crystal  symmetry  functional  DOS within ~0.2 eV of EF [states/eV per atom]  GH [GPa]  E_VRH [GPa]  second-order elastic constant C11 [GPa]  second-order elastic constant C12 [GPa]  second-order elastic constant C13 [GPa]
Al4Co2Rh  R-3m, no. 166  PBEsol  0.610  89.96  227.4  299.1  104.8  89.76